Simulation summary

crystal, symmetry, case, functional, result
B1 O3 Ti1, "C2/c, No. 15", -, r²SCAN+U, rms displacement along one axis at 298 K (Ti) 0.061 Å; rms displacement along one axis at 298 K (B) 0.067 Å; rms displacement along one axis at 298 K (O) 0.074 Å
Au2 S4 Sr1, "I4₁/a, No. 88", at 600 K, r²SCAN, lattice thermal conductivity (a) 3.6 W/(m K); lattice thermal conductivity (b) 3.6 W/(m K); lattice thermal conductivity (c) 4.5 W/(m K)